Simulation summary

| compound | system | theory | remark | result |
|---|---|---|---|---|
| o-phase Hf0.5Zr0.5O2(100) on an amorphous SiO2 layer | O vacancy with added N (charge +5; 1.4 Å into the amorphous SiO2 from the interface; nearest its centre are N at 0.0 Å, O at 1.2 Å and O at 1.3 Å) in a stack | PBEsol on HSE06 geometries | atoms' shifts narrowly missed their lab check; one small model of the interface; the alloy is an ordered stand-in; includes a wider rearrangement of the stack; atoms move off their sites | initial-state contribution to the defect-induced O 1s binding-energy shift of an atom 1.2 Å from the defect's center 3.97 eV; initial-state contribution to the defect-induced O 1s binding-energy shift of an atom 1.3 Å from the defect's center 4.18 eV; initial-state contribution to the defect-induced Si 2p binding-energy shift of an atom 1.9 Å from the defect's center 1.84 eV; defect-induced O 1s BE shift without final-state effects (one atom 2.6 Å from the defect center, 3rd highest signed value of the 3 site types there) 0.93 eV; defect-induced chemical shift of the oxygen 1s binding energy (initial state, one atom, 2nd highest value among 3 environments at 2.6 Å from the defect centre) 1.80 eV; defect-induced chemical shift of the oxygen 1s binding energy (initial state, one atom, highest value among 3 environments at 2.6 Å from the defect centre) 1.89 eV |
| single-layer WS2 with an amorphous HfO2 overlayer | O vacancy (charge +2; 5.2 Å into the amorphous HfO2 from the interface; nearest its centre are O at 1.9 Å, O at 2.0 Å and O at 2.3 Å) in a stack | PBEsol on HSE06+D3(BJ) geometries | atoms' shifts narrowly missed their lab check; one small model of the interface; includes a wider rearrangement of the stack | initial-state contribution to the defect-induced O 1s binding-energy shift of an atom 1.9 Å from the defect's center -0.23 eV; initial-state contribution to the defect-induced O 1s binding-energy shift of an atom 2.0 Å from the defect's center 0.31 eV; initial-state contribution to the defect-induced O 1s binding-energy shift of an atom 2.3 Å from the defect's center 0.73 eV; initial-state contribution to the defect-induced Hf 4f binding-energy shift of an atom 2.3 Å from the defect's center 0.19 eV; initial-state contribution to the defect-induced O 1s binding-energy shift of an atom 2.4 Å from the defect's center 0.93 eV; defect-induced chemical shift of the hafnium 4f binding energy (initial state, one atom, lower-valued of 2 environments at 2.5 Å from the defect centre) 0.57 eV |
| amorphous HfO2 on an amorphous InGa3Zn2O8 substrate | O vacancy with added 2 H (charge +4; 6.2 Å into the amorphous InGa3Zn2O8 from the interface; nearest its centre are O at 1.4 Å, H at 1.6 Å and H at 2.2 Å) in a stack | PBEsol on HSE06 geometries | atoms' shifts narrowly missed their lab check; one small model of the interface; includes a wider rearrangement of the stack; atoms move off their sites; the passivant doesn't stay bonded at the defect | defect-induced chemical shift of the oxygen 1s binding energy (initial state, one atom, lower-valued of 2 environments at 2.9 Å from the defect centre) 0.63 eV; defect-induced O 1s XPS binding energy shift in the initial-state approximation for the one atom of the higher-valued of 2 types located 2.9 Å from the center of the defect 1.29 eV; initial-state contribution to the defect-induced Zn 2p binding-energy shift of an atom 3.0 Å from the defect's center 0.57 eV; initial-state contribution to the defect-induced O 1s binding-energy shift of an atom 3.0 Å from the defect's center 0.74 eV; initial-state contribution to the defect-induced In 3d binding-energy shift of an atom 3.0 Å from the defect's center 0.75 eV; initial-state contribution to the defect-induced O 1s binding-energy shift of an atom 3.2 Å from the defect's center 1.70 eV |
| amorphous Al2O3 on an amorphous SiO2 substrate | interstitial H (charge -1; 2.2 Å into the amorphous Al2O3 from the interface; nearest its centre are H at 0.0 Å, Al at 1.7 Å and Al at 1.9 Å) in a stack | PBEsol on HSE06 geometries | atoms' shifts narrowly missed their lab check; one small model of the interface; includes a wider rearrangement of the stack | defect-induced O 1s XPS binding energy shift in the initial-state approximation for the one atom of the higher-valued of 2 types located 3.4 Å from the center of the defect -0.29 eV |